DFT results

Hf3Mo2CrN6 [P3m1] (+1% uniaxial strain along [11-20]) was studied in SevenNet-l3i5 (machine-learned potential) (remark: not the ground state), where its strain-induced change in total energy equals 0.845 meV per atom and its uniaxial normal stress (compression negative) equals 2.487 GPa.
Within PBE, Ge2MoSi6W3 [C2/m] (-1% equibiaxial strain in (100)) is found to have a volume per atom of 14 Å^3/atom.
Within LDA, rock-salt lithium fluoride (at a pressure of 5 GPa) is found to have a CBM effective mass of 1.03 m_e.
GaInO3 [R3c] was studied in PBEsol, where its CBM effective mass equals 0.18 m_e.